{"formula": "intermetallic Fe3NiRh12", "sg": "No. 123", "xc": "r²SCAN", "Ni–Rh nearest-neighbor distance [angstrom]": 2.65, "closest Rh–Rh contact distance [angstrom]": 2.65, "Fe–Rh nearest-neighbor distance [angstrom]": 2.66}
{"formula": "intermetallic SrNiSn", "sg": "No. 129", "xc": "HSE06", "calculated band gap Eg [eV]": 0.00}
{"formula": "Nb2AuC", "sg": "P63/mmc", "xc": "r²SCAN", "remark": "metallic, and in good metals electrons carry most of the heat", "electronic contribution to the thermal conductivity at 300 K (Wiedemann–Franz law) [W/mK]": 36, "B/G": 2.58, "longitudinal speed of sound [km s⁻¹]": 5.31, "transverse sound velocity [km s⁻¹]": 2.68, "mean sound velocity vm [km s⁻¹]": 3.01, "Debye temp. [K]": 364, "minimum lattice thermal conductivity κ_min [W/mK]": 0.98}
{"formula": "chromium nickel arsenide (CrNi5As)", "sg": "No. 123", "xc": "r²SCAN", "optical absorption per unit volume of a small spherical particle in water between 400 and 700 nm [μm²/μm³]": 13, "optical absorption per unit volume of a small spherical particle in water between 700 and 1350 nm [μm²/μm³]": 3.3}
{"formula": "yttrium zinc indium germanide (Y3ZnIn3Ge2)", "sg": "No. 189", "xc": "r²SCAN", "reflection dip wavelength λ_dip [nm]": 600, "R at the reflectance dip [%]": 53}
{"formula": "Nd2H2I3Br", "sg": "No. 156", "xc": "r2SCAN+rVV10", "mn* parallel to the (001) plane [m0]": 1.4, "effective mass of electrons along the crystallographic c axis [m0]": 0.71}
{"formula": "C12H12Cl3FN4O3S", "sg": "No. 1", "xc": "r2SCAN+rVV10", "fluorine 2p occupation number per atom": 5.3, "F 2p-band center vs. VBM (occupied states) [eV]": -4.99}
{"formula": "Ce2N2Te", "sg": "No. 139", "xc": "HSE06", "calculated band gap Eg [eV]": 1.44}
{"formula": "YbMn2SbO6", "sg": "No. 14", "xc": "r2SCAN+U", "maximum local spin magnetic moment μ_spin within a sphere [μB]": 4.16, "average spin splitting within 1 eV below the valence band maximum [eV]": 0.026, "splitting between spin-up and spin-down bands averaged over the bottom 1 eV of empty states [eV]": 0.004, "E(best non-AM order) − E(best AM order) [meV per magnetic atom]": 1.1}
{"formula": "half-Heusler DyPtSb", "xc": "r²SCAN", "G [GPa]": 54.0, "Young's modulus [GPa]": 139, "lateral contraction ratio ν": 0.29, "crystal density [g/cm^3]": 11.2, "modulus of hydrostatic compression [GPa]": 110, "universal elastic anisotropy (AU)": 0.00}
{"formula": "intermetallic YHfZn17", "sg": "No. 160", "xc": "r²SCAN", "V/N [Å3/atom]": 15.0}
{"formula": "AgSnTeSe4", "sg": "Imma", "xc": "r2SCAN+rVV10", "occupied Te 5s band center relative to the Fermi level [eV]": -12.00, "tellurium 5p occupation number per atom": 3.3, "selenium 4p occupation number per atom": 4.5, "occupied Se 4p band center relative to the Fermi level [eV]": -3.42}